Calculated properties

Formula, Space group, Case, Method, Remark, Result
AuCN, P6mm, -, DFT-r2SCAN, -, powder SHG coefficient 12.6 pm/V; maximum second-order NLO coefficient d for co-polarized fundamental and SH waves 14.8 pm/V; nonlinear optical Miller delta δ_M 0.086 pm/V
orthorhombic CdGeAsP, I212121, -, r2SCAN + spin-orbit coupling, "The undoped crystal's own electrons and holes change the coefficient by 10 μV/K or more up to 10¹⁸ per cm³ at 900 K, and the second set's often at heavier doping and lower temperature too. Those values hang on the gap, and on giving electrons and holes the same relaxation time. r2SCAN usually makes a gap too narrow. HSE06 gives these bands a gap of 1.07 eV", Seebeck coefficient S of the undoped material at 600 K -379 uV/K; Seebeck coefficient S of the undoped material at 900 K -254 uV/K
triclinic Mo3MgS4, P-1, -, r2SCAN + spin-orbit coupling, "The undoped crystal's own electrons and holes change the coefficient by 10 μV/K or more up to 10¹⁸ per cm³ at 900 K, and the second set's often at heavier doping and lower temperature too. Those values hang on the gap, and on giving electrons and holes the same relaxation time. r2SCAN usually makes a gap too narrow. HSE06 gives these bands a gap of 1.89 eV", undoped electrical conductivity over relaxation time at 900 K 0.0038 ×10¹⁸ per Ω m s
Cd2GeP4, Pnma, -, r2SCAN + spin-orbit coupling, "The undoped crystal's own electrons and holes change the coefficient by 10 μV/K or more up to 10¹⁸ per cm³ at 900 K, and the second set's often at heavier doping and lower temperature too. Those values hang on the gap, and on giving electrons and holes the same relaxation time. r2SCAN usually makes a gap too narrow. HSE06 gives these bands a gap of 1.26 eV", a-axis electrical conductivity per relaxation time σ/τ of the undoped material at 600 K 0.0019 ×10¹⁸ per Ω m s; a-axis electrical conductivity per relaxation time σ/τ of the undoped material at 900 K 0.059 ×10¹⁸ per Ω m s; σ_bb/τ at zero doping and T = 600 K 0.0019 ×10¹⁸ per Ω m s; σ_bb/τ at zero doping and T = 900 K 0.059 ×10¹⁸ per Ω m s; c-axis electrical conductivity per relaxation time σ/τ of the undoped material at 600 K 0.0012 ×10¹⁸ per Ω m s; c-axis electrical conductivity per relaxation time σ/τ of the undoped material at 900 K 0.035 ×10¹⁸ per Ω m s
hexagonal PbCdYb, P-62m, -, DFT-r2SCAN, -, r.m.s. band velocity at the Fermi level 0.29 ×10⁶ m/s; total density of states at E_F (spin up + spin down) 0.38 per eV per atom; transport electron-phonon coupling constant 0.23; λ_tr-weighted median phonon energy 6.8 meV; energy below which phonons contribute half of the electrical resistivity at 77 K 5.6 meV
MnP-type NiSi, Pnma, at 600 K, DFT-r2SCAN, -, cubic-to-harmonic force ratio in percent at classical thermal displacements 24; % of heat-carrying phonon scattering from 4ph processes 7; percentage of κ_lat carried by phonon coherences 4
tetragonal InLaOSe2, P4/nmm, positive charge carriers (holes), r2SCAN + spin-orbit coupling, "The undoped crystal's own electrons and holes change the coefficient by 10 μV/K or more up to 10¹⁸ per cm³ at 900 K, and the second set's often at heavier doping and lower temperature too. Those values hang on the gap, and on giving electrons and holes the same relaxation time. r2SCAN usually makes a gap too narrow. HSE06 gives these bands a gap of 1.59 eV", thermoelectric power (TEP) at 900 K with doping of 1e+18 per cubic centimetre 579 uV/K; thermoelectric power (TEP) at 900 K with doping of 1e+19 per cubic centimetre 467 uV/K; thermoelectric power (TEP) at 900 K with doping of 1e+20 per cubic centimetre 280 uV/K; thermoelectric power (TEP) at 900 K with doping of 1e+21 per cubic centimetre 137 uV/K
Sr2CuSi2O7, P-421m, -, DFT-r2SCAN, -, Δa/a (%) per 1% ΔV/V 0.27; percentage lattice strain Δc/c at 1% volume dilatation 0.46
orthorhombic CoBi3O7, Ama2, -, r2SCAN+U, -, ε_inf 8.48; ionic part of the relative permittivity 17.1; n 2.91; linear birefringence 0.291; normal-incidence reflectance below the band gap 0.239; electronic polarizability volume 24.7 Å³ per formula unit
monoclinic In3AgSr2, Cm, -, DFT-r2SCAN, -, temperature coefficient of resistivity at 300 K 0.34 % per K; volume resistivity at 77 K 9.5 micro-ohm cm; resistivity of a 8 nm nanowire along the most favorable of the three axes at 300 K 50 micro-ohm cm; electronic mean free path λ at T = 300 K weighted by contribution to the current 6.5 nm; τ_Drude (300 K) 9.4 fs; electronic thermal conductivity from the Wiedemann–Franz law at 300 K 17 W m⁻¹ K⁻¹
monoclinic LiKSi2O5, P21, at T = 300 K, DFT-r2SCAN, -, median group velocity of heat-carrying phonons along the direction of lowest thermal conductivity 1.6 km s⁻¹; median heat-carrier lifetime in the least thermally conductive direction 2.6 ps
monoclinic C7H7CoNO6, C2/c, -, r2SCAN+rVV10, -, isochoric specific heat capacity (298 K) 0.937 kJ/(kg K)